Computed values

formula	symmetry	method	density of states within about 0.2 eV of the Fermi energy [states/eV per atom]	Fermi velocity averaged over the Fermi surface [10⁵ m/s]	spin polarisation in the vicinity of the Fermi level [%]	max. atomic spin moment ms [Bohr magnetons]
Pt1 U1	R-3m	mBEEF	2.165	2.252	18.08	0.448